CdGeO6Te (P312, trigonal)
functional: r2SCAN
unit-cell parameter a: 5.054 Å
c: 4.883 Å
volumetric mass density: 6.282 g/cm³
average nearest-neighbor distance ⟨dNN⟩: 1.953 Å

SeSn (I4/m, tetragonal), +1.6% biaxial strain in the (001) plane
functional: HSE06
unit-cell parameter a: 12.05 Å
c: 3.910 Å
volumetric mass density: 4.624 g/cm³
average nearest-neighbor distance ⟨dNN⟩: 2.703 Å
minimum first-shell distance around Se: 2.703 Å
longest center-to-vertex distance in the Se coordination polyhedron: 3.320 Å
experimental value: unstrained SeSn (orthorhombic, Pnma): density = 6.179 g/cm³ (300 K)

AsB2GaN2 (Fmm2, orthorhombic)
functional: r2SCAN+rVV10
unit-cell parameter a: 6.227 Å
unit-cell parameter b: 9.441 Å
c: 5.016 Å
volumetric mass density: 4.376 g/cm³
average nearest-neighbor distance ⟨dNN⟩: 1.623 Å

Fr3RbCu4 (Pmmm), -0.5% biaxial strain in the (001) plane
functional: r2SCAN
unit-cell parameter a: 4.289 Å
unit-cell parameter b: 6.071 Å
c: 12.21 Å
volumetric mass density: 5.270 g/cm³
average nearest-neighbor distance ⟨dNN⟩: 3.673 Å
minimum first-shell distance around Cu: 3.614 Å

GeMgP2 (I-42d, tetragonal), at 6 GPa
functional: HSE06
unit-cell parameter a: 5.654 Å
c: 10.23 Å
volumetric mass density: 3.228 g/cm³
average nearest-neighbor distance ⟨dNN⟩: 2.328 Å
minimum first-shell distance around P: 2.281 Å
longest center-to-vertex distance in the P coordination polyhedron: 2.472 Å
experimental value: GeMgP2 (sphalerite, F-43m) at ambient pressure: density = 2.92 g/cm³ (298 K, X-ray)

Al6SSe5 (P3m1, trigonal), at 1 GPa
functional: HSE06+D3
unit-cell parameter a: 3.682 Å
c: 24.23 Å
volumetric mass density: 3.436 g/cm³
average nearest-neighbor distance ⟨dNN⟩: 2.408 Å
minimum first-shell distance around Al: 2.339 Å
longest center-to-vertex distance in the Al coordination polyhedron: 2.564 Å

C8HfMo2TaZr4 (C2/m, monoclinic), +2% biaxial strain in the (001) plane
functional: r2SCAN
unit-cell parameter a: 11.41 Å
unit-cell parameter b: 6.584 Å
c: 6.463 Å
volumetric mass density: 8.561 g/cm³
average nearest-neighbor distance ⟨dNN⟩: 2.282 Å
minimum first-shell distance around Zr: 2.321 Å

Mo3Si2W3 (R32, rhombohedral), +2% biaxial strain in the (0001) plane
functional: r2SCAN
unit-cell parameter a: 7.067 Å
c: 8.343 Å
volumetric mass density: 12.36 g/cm³
average nearest-neighbor distance ⟨dNN⟩: 2.533 Å
minimum first-shell distance around W: 2.469 Å
longest center-to-vertex distance in the W coordination polyhedron: 3.048 Å

FeGe3Ir4Sr2 (P-4m2, tetragonal), -1.5% uniaxial strain along [110]
functional: PBEsol
unit-cell parameter a: 4.171 Å
c: 10.40 Å
volumetric mass density: 11.18 g/cm³
average nearest-neighbor distance ⟨dNN⟩: 2.618 Å
minimum first-shell distance around Fe: 2.478 Å
longest center-to-vertex distance in the Fe coordination polyhedron: 2.478 Å

Mg2TiO4 (Imma), -1.6% biaxial strain in the (010) plane
functional: HSE06
unit-cell parameter a: 5.778 Å
unit-cell parameter b: 12.17 Å
c: 8.313 Å
volumetric mass density: 3.648 g/cm³
average nearest-neighbor distance ⟨dNN⟩: 1.888 Å
minimum first-shell distance around Ti: 1.794 Å
experimental value: unstrained Mg2TiO4 (cubic, Fd-3m): density = 3520 kg/m³

F6Na2Sn (P-31m, trigonal)
functional: HSE06
unit-cell parameter a: 5.493 Å
c: 4.780 Å
volumetric mass density: 3.705 g/cm³
average nearest-neighbor distance ⟨dNN⟩: 2.055 Å
experimental value: F6Na2Sn (tetragonal): density = 3.64 g/cm³

Y6In3O2 (I4/mmm), +2.4% biaxial strain in the (001) plane
functional: r2SCAN
unit-cell parameter a: 4.799 Å
c: 24.17 Å
volumetric mass density: 5.427 g/cm³
average nearest-neighbor distance ⟨dNN⟩: 2.579 Å
minimum first-shell distance around In: 3.143 Å
longest center-to-vertex distance in the In coordination polyhedron: 3.833 Å

ZrTi3Co2Ge2 (Pm)
functional: r2SCAN
unit-cell parameter a: 5.157 Å
unit-cell parameter b: 3.706 Å
c: 6.492 Å
volumetric mass density: 6.667 g/cm³
average nearest-neighbor distance ⟨dNN⟩: 2.485 Å
interaxial angle β in the conventional cell: 91.43 deg

C4N4NbTa6W (Fmm2, orthorhombic), +2% uniaxial strain along [010]
functional: r2SCAN
unit-cell parameter a: 5.728 Å
unit-cell parameter b: 6.071 Å
c: 20.45 Å
volumetric mass density: 13.70 g/cm³
average nearest-neighbor distance ⟨dNN⟩: 2.221 Å
minimum first-shell distance around W: 2.224 Å

CdHgSi2Te8Tl4 (P-42m, tetragonal)
functional: r2SCAN
unit-cell parameter a: 8.561 Å
c: 7.141 Å
volumetric mass density: 7.003 g/cm³
average nearest-neighbor distance ⟨dNN⟩: 2.836 Å

Mo2Se4Te2W (P3m1, trigonal)
functional: rev-vdW-DF2
unit-cell parameter a: 3.375 Å
c: 20.73 Å
volumetric mass density: 7.689 g/cm³
average nearest-neighbor distance ⟨dNN⟩: 2.607 Å

Sr2Rh2GeSi (P4mm), -2% biaxial strain in the (001) plane
functional: r2SCAN
unit-cell parameter a: 4.027 Å
c: 9.152 Å
volumetric mass density: 5.391 g/cm³
average nearest-neighbor distance ⟨dNN⟩: 2.654 Å
minimum first-shell distance around Rh: 2.347 Å
longest center-to-vertex distance in the Rh coordination polyhedron: 2.447 Å

Al6PtRu5 (Cmmm, orthorhombic)
functional: r2SCAN
unit-cell parameter a: 4.220 Å
unit-cell parameter b: 12.66 Å
c: 5.992 Å
volumetric mass density: 8.944 g/cm³
average nearest-neighbor distance ⟨dNN⟩: 2.563 Å

CuS2SeSi (C2/m, monoclinic), +3.6% biaxial strain in the (001) plane
functional: r2SCAN+rVV10
unit-cell parameter a: 13.19 Å
unit-cell parameter b: 3.510 Å
c: 9.316 Å
volumetric mass density: 3.638 g/cm³
average nearest-neighbor distance ⟨dNN⟩: 2.205 Å
minimum first-shell distance around Se: 2.280 Å

BrCl3MoO (P1, triclinic)
functional: r2SCAN+rVV10
unit-cell parameter a: 6.253 Å
unit-cell parameter b: 6.357 Å
c: 7.948 Å
volumetric mass density: 3.486 g/cm³
average nearest-neighbor distance ⟨dNN⟩: 2.123 Å

Ba2HfTaO6 (P4/mmm), +2% biaxial strain in the (110) plane
functional: r2SCAN
unit-cell parameter a: 5.866 Å
c: 4.213 Å
volumetric mass density: 8.368 g/cm³
average nearest-neighbor distance ⟨dNN⟩: 2.233 Å
minimum first-shell distance around O: 2.007 Å
longest center-to-vertex distance in the O coordination polyhedron: 2.132 Å

Ti2MoCoIr2Si3 (Amm2)
functional: PBEsol
unit-cell parameter a: 3.725 Å
unit-cell parameter b: 10.63 Å
c: 6.192 Å
volumetric mass density: 9.744 g/cm³
average nearest-neighbor distance ⟨dNN⟩: 2.418 Å

Ca2PdAu3In2 (P3m1), -1% biaxial strain in the (0001) plane
functional: r2SCAN
unit-cell parameter a: 4.646 Å
c: 9.231 Å
volumetric mass density: 9.692 g/cm³
average nearest-neighbor distance ⟨dNN⟩: 2.859 Å
minimum first-shell distance around Pd: 2.751 Å
longest center-to-vertex distance in the Pd coordination polyhedron: 3.099 Å

CuSO4 (C2/c)
functional: PBEsol
unit-cell parameter a: 7.581 Å
unit-cell parameter b: 5.583 Å
c: 7.451 Å
volumetric mass density: 3.392 g/cm³
average nearest-neighbor distance ⟨dNN⟩: 1.563 Å
interaxial angle β in the conventional cell: 97.72 deg
experimental value: CuSO4 (chalcocyanite, Pnma): density = 3.902 g/cm³ (synthetic, from X-ray cell)